r2SCAN+rVV10 gives P42/mnm MgF2(110) on P63/mmc GaS(0001), fit 2 a work of separation of 0.233 J/m², a shortest distance across of 2.96 Å and an interface dipole of -0.143 eV.
r2SCAN+rVV10 with HSE06 band edges predicts that SrV2O6(001) (Pnma) covered by SrF2(110) (Fm-3m) has a valence offset (film less substrate) of -1.75 eV and a conduction offset (film less substrate) of 3.12 eV.